Zr4AlN3 [P6_3/mmc], (10-13)-oriented surface / r²SCAN / surface formation energy: 2.1 J m⁻²
ReSm2BC [Pnma], (110)-oriented surface / r²SCAN / surface formation energy: 1.6 J m⁻²
BeF2 [C2/m], (010) surface / r2SCAN+rVV10 / surface formation energy: 0.3 J m⁻²
YSi3 [Cmcm], (041)-oriented surface / r2SCAN+rVV10 / surface formation energy: 1.2 J m⁻²
Rb2Zn3Se4 [Ibam], (123) surface / r²SCAN / surface formation energy: 0.3 J m⁻²
Y2CSe [P6_3/mmc], (10-12)-oriented surface / r²SCAN / surface formation energy: 1.2 J m⁻²
CuAlSi2As4 [I-4], (100) surface / r²SCAN / surface formation energy: 0.9 J m⁻²
NaKB2Te2O10 [C2], (111)-oriented surface / r²SCAN (remark: perhaps lowered by a distortion) / surface formation energy: 0.5 J m⁻²
TcTiZr [P3m1], (10-11)-oriented surface / GGA-PBEsol / surface formation energy: 2.3 J m⁻²
Be7Co4Ti3Si [Fm-3m], (110)-oriented surface, no spin / r²SCAN / surface formation energy: 2.6 J m⁻²
Gd3AlO [Pm-3m], (111) surface / r²SCAN / surface formation energy: 1.1 J m⁻²
Pt3Ca5 [I4/mcm], (112)-oriented surface / r²SCAN / surface formation energy: 0.8 J m⁻²
NiCaN [P4_2/mmc], (001)-oriented surface, another cut, no spin / r²SCAN / surface formation energy: 1.8 J m⁻²
Y2Ba4O5 [P4/mmm], (001)-oriented surface / r2SCAN+rVV10 / surface formation energy: 0.2 J m⁻²
Li4Ti5O12 [C2/c], (20-1) surface / r²SCAN / surface formation energy: 1.0 J m⁻²
Ba2FeWO6 [Fm-3m], (110) surface / r²SCAN / surface formation energy: 1.0 J m⁻²
Nb4TaCu15S20 [P-4], (001)-oriented surface / r²SCAN / surface formation energy: 0.5 J m⁻²
Mo5Nb7In4O24 [Pm], (010)-oriented surface / r²SCAN / surface formation energy: 0.1 J m⁻²
Ti3Si2N6 [R-3m], (0001)-oriented surface / r²SCAN / surface formation energy: 0.1 J m⁻²
MoSc3Y3Sb2 [P-62m], (10-10)-oriented surface / r²SCAN / surface formation energy: 1.1 J m⁻²
Bi3SrBa6KTe3 [R3], (13-41)-oriented surface / r2SCAN+rVV10 / surface formation energy: 0.6 J m⁻²
Zr5CN4 [R-3m], (01-18)-oriented surface / GGA-PBEsol / surface formation energy: 2.1 J m⁻²
Sn11RhMg5TlO30 [Cm], (001)-oriented surface / r²SCAN (remark: may be polar) / surface formation energy: 1.1 J m⁻²
Pt4Ca3Ge13 [Pm-3n], (210)-oriented surface / r²SCAN (remark: perhaps lowered by a distortion) / surface formation energy: 0.7 J m⁻²
Ir3Ni [I4/mmm], (111)-oriented surface / r²SCAN / surface formation energy: 2.7 J m⁻²
MgDyCsSe3 [Cmcm], (010)-oriented surface, another cut / r2SCAN+rVV10 / surface formation energy: 0.4 J m⁻²
NaSiSe2 [P2/m], (011) surface / r2SCAN+rVV10 / surface formation energy: 0.5 J m⁻²
RuY3O7 [C222_1], (110)-oriented surface / r²SCAN (remark: may be polar) / surface formation energy: 1.3 J m⁻²
SbF3 [Ama2], (010)-oriented surface / r2SCAN+rVV10 / surface formation energy: 0.3 J m⁻²
AlInP2 [Pna2_1], (100)-oriented surface / r²SCAN / surface formation energy: 0.8 J m⁻²
Ga2Cu2Li4Cs4Se5S3 [C2], (241)-oriented surface / r²SCAN (remark: may be polar) / surface formation energy: 0.3 J m⁻²
AlBaC [R-3m], (01-15)-oriented surface / r2SCAN+rVV10 / surface formation energy: 0.6 J m⁻²